First-principles data

[r2SCAN meta-GGA] Ni3Sb2S2 (C2/m): formation energy = -0.3 eV per atom
[r2SCAN meta-GGA] CaMn3Ru3P4 (P-6m2): density = 6.73 g/cm³, cohesive energy = 4.76 eV/atom, states at Fermi level = 0.355 per eV per atom
[r2SCAN+rVV10] CsPbO(CO3) (Cm): formation energy = -1.6 eV per atom
[HSE06 hybrid DFT] Be2(BO3)(HF2) (R32): calculated least direct gap = 7.99 eV, density = 1.76 g/cm³, energy above competing phases = 72 meV/atom